Computed values

Compound & Space group & Case & Method & Remark & Surface energy per unit area [J m⁻²] & expt. \\
\hline
hexagonal close-packed Y (10-11) surface & - & 8.2 Å film & r²SCAN & doubtful: it includes the strain energy of another functional's geometry & 1.08 & - \\
O2SZn3 (1 1 0) surface & Cmc21, no. 36 & 5.2 Å film & PET-OMat-S (machine-learned potential) & - & 0.52 & - \\
delafossite CuLaO2 (11-20) surface & - & 7.6 Å film & SevenNet-0 (machine-learned potential) & - & 0.64 & - \\
cubic NZr (0 0 1) surface & - & 15.9 Å film & LDA & doubtful: it includes the strain energy of another functional's geometry & 1.85 & - \\
FeScTa (1 1 0) surface & Fmmm, no. 69 & 4.5 Å film & PBEsol & doubtful & 2.21 & - \\
Cl2Zn (1 1 0) surface & I-42d, no. 122 & 7.8 Å film & PET-OMat-S (machine-learned potential) & - & 0.21 & - \\
B2MnV (0 1 0) surface & Amm2, no. 38 & 9.0 Å film & MACE-MPA-0 (machine-learned potential) & - & 3.36 & - \\
Al3Cu (0 1 0) surface & R-3m, no. 166 & 7.0 Å film & EAM (force field) & - & 1.18 & - \\
NbNiSi (1 1 0) surface & F-43m, no. 216 & 7.9 Å film & PBE & doubtful: it includes the strain energy of another functional's geometry & 1.70 & - \\
Cu2Ni (0 1 0) surface & Immm, no. 71 & 3.5 Å film & r²SCAN & - & 2.03 & - \\
AsGaInSb (11-20) surface & P3m1, no. 156 & 8.5 Å film & LDA & - & 0.39 & - \\
MnP-type GeNi (1 0 0) surface & - & 10.7 Å film & PBEsol & - & 2.05 & - \\
GePdPtSi (0 1 0) surface & P21/m, no. 11 & 7.2 Å film & r²SCAN & doubtful: it includes the strain energy of another functional's geometry & 1.38 & - \\
orthorhombic tridymite (O2Si) & C2221, no. 20 & (1 1 0) surface plane, 13.1 Å film & PBE & doubtful: it includes the strain energy of another functional's geometry & 1.73 & O2Si (amorphous): mean surface energy 0.259 J/m² (296 K, surface enthalpy, dried precipitated silica gel, heat of solution calorimetry) \\
orthorhombic SiSr2 (0 1 0) surface & - & 10.3 Å film & PBEsol & doubtful: it includes the strain energy of another functional's geometry & 0.64 & - \\
CuTe (1 1 0) surface & Fm-3m, no. 225 & 9.5 Å film & PET-MAD-S 1.6 (machine-learned potential) & - & 0.47 & - \\